Calculated properties

S-substituted anatase TiO2 (1 S on O sites per 8 formula units), P1, fully optimized at zero pressure; r²SCAN+rVV10 (remark: not checked against measurements); mean titanium–ligand distance: 1.955 Å; effective coordination number (ECoN) of Ti: 5.6
reduced-density amorphous InGaZnO4 (ρ = 5.53 g cm⁻³), O atom (neighbours Zn at 1.98 Å (which has 4 O), In at 2.11 Å (6 O), In at 2.13 Å (6 O), Zn at 2.19 Å (5 O)), quenched structure 1, no defects; r²SCAN ΔSCF (remark: not checked against measurements; a learned potential made the glass); XPS chemical shift ΔEb of the O 1s level relative to its mean in the defect-free film: -0.46 eV
hydrogenated amorphous silicon carbonitride (a-SiCN:H, 21 at.% H, Si46N32C26H28 cell), one N2 molecule; r²SCAN on r²SCAN+rVV10 geometries (remark: not checked against measurements; the glass is a bond-switching model; for the intact gas, which may also react with the glass; in some cells counted from a lower form of the glass); dissolution energy at the most favourable site (referenced to the free gas, negative for binding, 5-cell median): 0.03 eV
gaseous As(nPr)Cl2; PBE0-D3(BJ); dipole moment: 2.69 D; HOMO energy, E_HOMO: -7.60 eV; calculated HOMO–LUMO gap: 6.19 eV; ZPE: 254.4 kJ/mol; absolute entropy at 298 K (standard state): 393 J/(mol K); harmonic frequency of the mode with the highest IR intensity: 383 cm-1
sinoite (disilicon dinitride oxide), F interstitial, lowest-energy structure on the migration pathway; DFT (r2SCAN) (remark: not checked against measurements); trace of the relaxation volume tensor for q = -1, EF at the VBM: 7.8 Å³; relaxation volume for q = -1, EF at the CBM: -2.9 Å³
bare Mo(110), reaction MoO2Cl2 → MoO2Cl* + Cl* at a full inhibitor layer of ethanol (bound by EtOH → C2H5O* + ½ H2; 5.9 per nm²), 1.54 nm² cell, gas at 10 Pa; transition-state theory on rev-vdW-DF2//r²SCAN+rVV10 (remark: not checked against measurements; from a constrained structure, not a true saddle; the inhibitors move aside, over an unknown barrier; the top may be a constrained point on the way into the layer; with estimated vibrations); log10(k_rev/s⁻¹) at 400 °C: -2.1; decadic logarithm of the reaction probability per incident molecule at 400 °C: -1.7
anatase TiO2 supercell of 16 formula units with 1 La and 1 Ta substituting for Ti, lowest-energy configuration found, zero stress, space group C2, axes of the ideal anatase cell with a ≤ b; DFT (LDA) (remark: not checked against measurements; includes local shifts around the defects); average polar shift of Ti in the a direction: 0.012 Å; mean Ti polar displacement along the b axis: 0.012 Å; mean polar displacement Δ_Ti along c: 0.000 Å
unmodified ZrO2(-111) in the monoclinic phase, ordered monolayer of the sulfonic acid C12H26O3S (R-SO3H → RSO3* + H*, R = dodecyl, H* on a surface anion), surface density 4.51 molecules per nm², 2 in each cell; optB88-vdW on rev-vdW-DF2 geometries (remark: not checked against measurements); energy change per molecule on reaction of the gas with the uncoated surface (negative if energy is released): -3.65 eV